amorphous HfO₂ surface with an OH density of 6.7 nm⁻², reaction O-[C6H11]* + MoO2Cl2 → O-MoOCl2(O[C6H11])* at a full inhibitor layer of 3-hexyne (bound by hexyne + H* → C6H11*; 2.5 per nm²), 1.19 nm² cell, gas at 10 Pa by transition-state theory on HSE06-D3(BJ)//r²SCAN+rVV10 (remark: not checked against measurements; from a constrained structure, not a true saddle; one patch of a glass that a learned potential made; with estimated vibrations) -> log10 of the rate constant of the reaction from the adsorbed state in s⁻¹ (400 °C) -1.0
bare Ru(0001) slab, reaction CCTBA → Co2(CO)6* + C6H10* (CCTBA = dicobalt hexacarbonyl tert-butylacetylene), 1.01 nm² cell, gas at 10 Pa by transition-state theory on optB88-vdW//r²SCAN+rVV10 (remark: r2SCAN+rVV10 missed its lab check on sticking probabilities; a higher saddle may lie on the way; crowded by its periodic images; the adsorbed molecule has a nearly broken bond; the saddle covers only part of the step; the saddle may be that of another motion; with estimated vibrations) -> log10 of the rate constant of the reaction from the adsorbed state in s⁻¹ (250 °C) 7.5
methylated amorphous SiO2 (a model of SiOCH), with 2.8 Si-CH3 and 1.4 OH per nm², carrying the product of O-H* + Ru(C6H6)(chd) → O-Ru(C6H6)(chd·H)*, reaction Ru(C6H6)(chd·H)* + H2 → RuH(C6H6)* + chd·H2, 1.45 nm² cell, gas at 10 Pa by transition-state theory on ωB97M-V//r²SCAN+rVV10 (remark: not checked against measurements; a lower path may exist; an unconfirmed saddle; one patch of a glass that a learned potential made; the saddle may be that of another motion; the slab may have a lower form; with estimated vibrations) -> log10 of the rate constant of the reaction from the adsorbed state in s⁻¹ (250 °C) -3.6
amorphous Si3N4 with 4.3 NH2 and 4.3 NH per nm², reaction [C2H2N3]* + Ru(EtCp)2 → EtCp* + [C2H2N3]Ru(EtCp) (Ru(EtCp)2 = bis(ethylcyclopentadienyl)ruthenium) at a full inhibitor layer of 1,2,4-triazole (bound by triazole + NH2* → C2H2N3* + NH3; 3.4 per nm²), less one molecule per cell,, 1.16 nm² cell, gas at 10 Pa by transition-state theory on ωB97M-V//r²SCAN+rVV10 (remark: not checked against measurements; from a constrained structure, not a true saddle; its edge-sharing tetrahedra may be unusually reactive; one patch of a glass that a learned potential made; the slab has a lower form; with estimated vibrations) -> log10 of the rate constant of the reaction from the adsorbed state in s⁻¹ (250 °C) -44.3
amorphous Al2O3 with 7.2 OH per nm², reaction [C2H5O]* + Ru(EtCp)2 → EtCp* + [C2H5O]Ru(EtCp) (Ru(EtCp)2 = bis(ethylcyclopentadienyl)ruthenium) at a full inhibitor layer of ethanol (bound by EtOH + OH* → C2H5O* + H2O; 5.4 per nm²), 1.11 nm² cell, gas at 10 Pa by transition-state theory on HSE06-D3(BJ)//r²SCAN+rVV10 (remark: not checked against measurements; from a constrained structure, not a true saddle; one patch of a glass that a learned potential made; the slab has a lower form; with estimated vibrations) -> log10 of the rate constant of the reaction from the adsorbed state in s⁻¹ (250 °C) -37.1
bare W(110) slab, reaction [C2H5S]* + HfCl4 → Cl* + [C2H5S]HfCl3 at a full inhibitor layer of ethanethiol (bound by EtSH → C2H5S* + ½ H2; 6.1 per nm²), 1.48 nm² cell, gas at 10 Pa by transition-state theory on rev-vdW-DF2//r²SCAN+rVV10 (remark: not checked against measurements; from a constrained structure, not a true saddle; the top may be a constrained point on the way into the layer; with estimated vibrations) -> log10 of the rate constant of the reaction from the adsorbed state in s⁻¹ (250 °C) -8.9